Computed values

compound & symmetry & system & theory & Seebeck coefficient at 900 K and an electron concentration of 10²⁰ cm⁻³ in the constant relaxation time approximation [uV/K] & inertial (conductivity) effective mass at 900 K with 10²⁰ electrons/cm³ [m_e] & n-type N$_v$*K* at 900 K and a carrier density of 10²⁰ cm⁻³ & power factor S²σ at optimal electron doping at 900 K for a relaxation time of 10 fs [μW/(cm K²)] & maximum n-type power factor along the best axis at 900 K (τ = 10 fs) [μW/(cm K²)] & best-to-worst-axis S²σ ratio at 900 K, at the electron concentration that maximises the best-axis S²σ \\
\hline
Sr3BiN & Pm-3m & temperature: 900, bands: hse06, doping: 20 & Boltzmann transport at a constant relaxation time (r2SCAN's bands fitted to HSE06's, with spin-orbit coupling) & -194 & 0.38 & 2.2 & 32.6 & 32.6 & 1.0 \\